Co2NiGe2 [R3m], uniaxial strain ε = +1.6% along [11-20] by HSE06 -> DOS within ~0.2 eV of EF 0.340 states/eV per atom, strain energy Es 1.740 meV/atom, axial stress under uniaxial loading (tensile positive) 2.927 GPa